DFT results

[PBEsol+SOC] Fe9AlZn2 intermetallic [P-3m1, #164] (remark: doubtful: it includes the strain energy of another functional's geometry): energy of mixing from Fe3Zn and Fe3Al in the Pm-3m structure = -0.501 meV/atom
[GGA-PBEsol] Ca4SnGeP4 [Cm, #8]: volume = 22.8 Å³/atom